First-principles data

1. YInGaN3(1 0 0) surface (P2_1), 10.6 Å film: SCAN+rVV10 (remark: doubtful: it includes the strain energy of another functional's geometry) surface energy per unit area 1.81 J m⁻²